| Crystal | Symmetry | Functional | Site moments (Ir) [μB] | Site moments (Cu) [μB] |
|---|---|---|---|---|
| CuIr2Ni3 | Fddd | r2SCAN meta-GGA | 0.40 | 0.10 |